DFT results

Cl7Cs3Pb2 (I4/mmm, No. 139) by r2SCAN+rVV10 → electron density of states mass 0.93 m_e, effective density of conduction states at 300 K 2.3e+19 per cm³, distance to the next conduction band 0.00 eV, hole mass 0.38 m_e, hole density of states mass 0.82 m_e, effective density of valence states at 300 K 1.9e+19 per cm³
Ba6Cl2Se3Te (C2/m, No. 12) by r2SCAN+rVV10 → states at the Fermi level 0.33 per eV per atom
sodalite-type tetracalcium trialuminate by HSE06 hybrid DFT → calculated least direct gap 5.58 eV, calculated band gap with spin-orbit coupling 5.55 eV
Co3Fe2Pt2 (C2/m, No. 12) by r2SCAN meta-GGA → electrons per atom (filled shells, Fe 3d) 6.6, band centre from the Fermi level (filled shells, Fe 3d) -3.30 eV, electrons per atom (filled shells, Co 3d) 7.7, band centre from the Fermi level (filled shells, Co 3d) -2.71 eV, electrons per atom (filled shells, Pt 5d) 9.1, band centre from the Fermi level (filled shells, Pt 5d) -3.90 eV